HfTiO4 in Pmc21, neutral Cu interstitial, 24-atom cell, from the pure elements / PBEsol / E<sub>f</sub>: 2.3 eV